Calculated properties

formula	symmetry	theory	remark	crystal density [g/cc]	experiment
DyAgSe2	I41md	r2SCAN meta-GGA	-	7.23	density 7.29 g/cm³ (tetragonal, AgYbS2 type, X-ray)
ZnIn2Ga2	P4/mbm	r2SCAN meta-GGA	-	6.75	-
La2Pd3Ga4Ge	P-4m2	r2SCAN meta-GGA	-	7.97	-
AgAsSe	Pnma	r2SCAN+rVV10	-	5.78	-
BiPdF6	Fm-3m	r2SCAN meta-GGA	-	4.65	-
Sr6Bi3Sb	P21/c	r2SCAN+rVV10	-	4.98	-
YTeSe	Immm	r2SCAN+rVV10	-	5.93	-
HfTe2S6	C2/m	r2SCAN+rVV10	-	4.75	-
CoCl2·2H2O	C2/m	r2SCAN+U+rVV10	-	2.59	density 2.48 g/cm³
C7H8CdN4O5S	P21	r2SCAN+rVV10	-	2.38	-
Cu2GaAsSe4	I-42m	r2SCAN meta-GGA	elastically unstable	5.29	-
Fr2RbTaTe4	I-42m	r2SCAN+rVV10	elastically unstable	5.44	-
CaFe3(CO3)4	R3	r2SCAN+U	-	3.50	-
Sr8Ca3	C2/m	r2SCAN meta-GGA	-	2.35	-
CeRhIn5	P4/mmm	r2SCAN meta-GGA	-	8.21	-
SnNTe	P21/c	r2SCAN+rVV10	-	4.48	-
SrPdO2	Cmme	r2SCAN meta-GGA	-	6.63	-
Y2Pt3AlGe4	P-4m2	r2SCAN meta-GGA	-	9.81	-
V2Pd9Bi	P4/mmm	r2SCAN meta-GGA	-	11.3	-
C12H9BrClN3O3	Cc	r2SCAN+rVV10	-	1.92	-
CuAu4Ga	Cmmm	r2SCAN meta-GGA	elastically unstable	15.8	-
MnC6O2N6H8	C2/m	r2SCAN+rVV10	-	1.66	-
NdNi2Sn2	P4/nmm	r2SCAN meta-GGA	-	8.40	-
CdTiO3	Pmc21	r2SCAN meta-GGA	-	6.28	CdTiO3 (perovskite type, Pnma): density 6.33 g/cm³ (X-ray cell volume)